DFT results

HISS predicts that the oxygen vacancy near the interface between amorphous Al2O3 and ZnO(11-20) (3.1 Å from interface 1 in a-Al2O3, coordinated by 4 Al) (remark: one site in one model; shallow levels aren't counted; a lower structure may be missing) has a stable charge from the valence band maximum to the conduction band minimum of ZnO of 2 e.